Calculated properties

crystal; space group; system; method; Mössbauer quadrupole splitting of gold [mm/s]; EFG Vzz (Au) [×10²¹ V/m²]; Au-site field-gradient asymmetry parameter
La₂AgAu₆; P3̄m1, #164; 197Au Mössbauer parameters; r²SCAN; -1.34; -12.6; 0.01